Task: estimate the r2SCAN result for WIn2N4 [P31].
Answer: volume per atom 16.3 Å³ per atom

Task: estimate the r²SCAN+rVV10 result for U2SiO8·2H2O [Fddd].
Answer: magnetic moment per atom 0.00 Bohr magnetons per atom

Q: What does r2SCAN give for La3Ag3Al2 [P21/m]?
A: The volume per atom is 25.2 Å³ per atom.

Q: What does r²SCAN+rVV10 give for IrBiYO5 [Pmm2] (remark: the magnetic order is undecided)?
A: The magnetic moment per atom is 0.06 Bohr magnetons per atom.

Q: What does r²SCAN+U, by a search for non-collinear orders give for In2FeMnO6 [P31m]?
A: The net magnetic moment (non-collinear calculation) is 0.00 μB per formula unit.

Task: estimate the r²SCAN+U result for copper peroxide [Pa-3] (remark: the magnetic order is undecided).
Answer: magnetic moment per atom 0.00 Bohr magnetons per atom

Task: estimate the r2SCAN result for Ga2ScN3 [Cmc21].
Answer: volume per atom 12.3 Å³ per atom

Q: What does r2SCAN give for Cs3GeTeS3 [C2/m]?
A: The volume per atom is 41.7 Å³ per atom.

Task: estimate the r²SCAN+rVV10 result for BiFr5H2 [Ibam].
Answer: magnetic moment per atom 0.00 Bohr magnetons per atom

Task: estimate the r2SCAN result for the (110) surface of B2S3 [I213] (remark: may be polar).
Answer: specific surface energy 0.19 J/m2

Task: estimate the r²SCAN+rVV10 result for BiAgMgAcAs [P3m1].
Answer: magnetic moment per atom 0.00 Bohr magnetons per atom

Task: estimate the r²SCAN+rVV10 result for GeB2Se5 [P-1].
Answer: magnetic moment per atom 0.00 Bohr magnetons per atom